Calculations on CoAuIn2 (Cmmm, no. 65) (+2% biaxial strain in the (100) plane) with DFT-PBE yield a maximum distance from Au to its first-shell neighbors of 2.906 Å and an εzz (z normal to the (100) plane) of -1.418 %.
With DFT-PBE, we obtain for Au2CuSn3 (Cmc2_1, no. 36) a maximum distance from Au to its first-shell neighbors of 3.001 Å.
Calculations on Au3Ag2In2Sn2 (Imm2, no. 44) (-0.75% biaxial strain in the (100) plane) with DFT-PBE yield a maximum distance from Au to its first-shell neighbors of 2.906 Å and an εzz (z normal to the (100) plane) of 1.017 %.
With DFT-PBE, we obtain for AuSn8Sb (C222, no. 21) (+0.75% biaxial strain in the (001) plane) a maximum distance from Au to its first-shell neighbors of 2.940 Å and an εzz (z normal to the (001) plane) of -0.797 %.
Calculations on Au2PbS3 (Cc, no. 9) (-0.5% uniaxial strain along [010]) with DFT-PBE yield a maximum distance from Au to its first-shell neighbors of 2.313 Å.